Calculated properties

GAM run on IrPtGe2 (P21/m), neutral Ge vacancy (6-fold site), 32-atom cell, from the pure elements (remark: doubtful: it includes the strain energy of another functional's geometry) finished: E_form = 2.3 eV
PET-OMAD-S (machine-learned potential) run on La2Pt3NiSi4 (P-4m2), neutral Pt vacancy (4-fold site), 30-atom cell, from the pure elements finished: E_form = 2.6 eV
LAK run on tetragonal MgPtAl5 (P4/mmm), neutral Mg_Pt, 28-atom simulation cell, with respect to the elemental phases (remark: doubtful: it includes the strain energy of another functional's geometry) finished: E_form = 4.6 eV
PET-OMat-S (machine-learned potential) run on Mg2CoZn3 (R-3m), neutral Co vacancy, 24-atom cell, from the pure elements finished: E_form = 1.1 eV
HSE06 run on hexagonal NbRuGe (P-6m2), neutral Ru_Ge, 36-atom simulation cell, with respect to the elemental phases (remark: doubtful: it includes the strain energy of another functional's geometry) finished: E_form = 2.3 eV
r2SCAN+SOC run on orthorhombic ZrAuGaSn (Pmmm), neutral Ga_Au, 32-atom simulation cell, with respect to the elemental phases (remark: doubtful) finished: E_form = 0.3 eV
HSE06 run on FrZnAs (P63/mmc), neutral Li interstitial, 24-atom cell, from the pure elements (remark: doubtful: it includes the strain energy of another functional's geometry) finished: E_form = 1.5 eV
GAM run on rhombohedral NaLa2FeO6 (R-3), neutral H_i, 30-atom simulation cell, with respect to the elemental phases (remark: doubtful: it includes the strain energy of another functional's geometry) finished: E_form = -0.2 eV
HSE06 run on hexagonal Sc2AsTe (P6_3/mmc), neutral As_i, 32-atom simulation cell, with respect to the elemental phases (remark: doubtful: it includes the strain energy of another functional's geometry) finished: E_form = 3.7 eV
PBEsol run on BaLaFeBiO6 (Cm), neutral H interstitial, 30-atom cell, from the pure elements finished: E_form = 0.0 eV
PBEsol run on orthorhombic In3Ga2AlAs6 (Pmm2), neutral V_As (site 2 of 4), 24-atom simulation cell, with respect to the elemental phases finished: E_form = 2.5 eV
PET-OMAD-S (machine-learned potential) run on Ca4Cu3Zn (Pmm2), neutral Cu interstitial, 32-atom cell, from the pure elements finished: E_form = 0.8 eV
r2SCAN run on orthorhombic Sc2IrCrO8 (Cmmm), neutral V_O (next to 1 Cr and 2 Sc), 24-atom simulation cell, with respect to the elemental phases finished: E_form = 2.2 eV
PET-OMat-S (machine-learned potential) run on orthorhombic MoPt6Ni5 (Cmmm), neutral V_Pt (next to 2 Mo, 6 Ni and 4 Pt), 36-atom simulation cell, with respect to the elemental phases finished: E_form = 1.7 eV
r2SCAN run on In2Ga4PAs5 (P3m1), neutral Ga vacancy (site 4 of 4), 36-atom cell, from the pure elements finished: E_form = 2.6 eV
r2SCAN+rVV10 run on monoclinic Ca2MnSbO6 (C2/m), neutral V_O (3-fold site), 40-atom simulation cell, with respect to the elemental phases (remark: not the ground state) finished: E_form = 3.7 eV
PET-OMat-S+D3(BJ) (machine-learned potential) run on tetragonal niobium oxytribromide (NbOBr3) (P-42_1m), neutral V_Nb, 40-atom simulation cell, with respect to the elemental phases finished: E_form = 8.1 eV
HSE06 run on monoclinic IrSn4 (C2/m), neutral V_Ir, 30-site supercell, μ_Ir at the Ir-rich limit (remark: doubtful: it includes the strain energy of another functional's geometry) finished: E_form = 2.2 eV
HSE06 run on monoclinic HfZr2NbZn8 (Cm), neutral Zn_Zr (next to 1 Hf, 12 Zn and 3 Zr), 36-atom simulation cell, with respect to the elemental phases (remark: doubtful: it includes the strain energy of another functional's geometry) finished: E_form = 0.1 eV
OFR2 run on rhombohedral Mg3Rh3Ge (R-3m), neutral V_Ge, 28-atom simulation cell, with respect to the elemental phases (remark: doubtful: it includes the strain energy of another functional's geometry) finished: E_form = 3.5 eV
LDA run on trigonal BaSbAsO6 (P312), neutral H_i, 27-atom simulation cell, with respect to the elemental phases (remark: doubtful: it includes the strain energy of another functional's geometry) finished: E_form = 0.8 eV
r2SCAN run on hexagonal Ba2Sr3Ga5Sn (P-6m2), neutral H_i, 33-atom simulation cell, with respect to the elemental phases finished: E_form = 0.0 eV
PBEsol run on orthorhombic RuRh2NiAl4 (Amm2), neutral V_Al (site 1 of 2), 32-atom simulation cell, with respect to the elemental phases finished: E_form = 2.9 eV
PET-OMat-S (machine-learned potential) run on MgPd7As2Te2 (I4/mmm), neutral As-on-Pd antisite (12-fold site), 24-atom cell, from the pure elements finished: E_form = 0.3 eV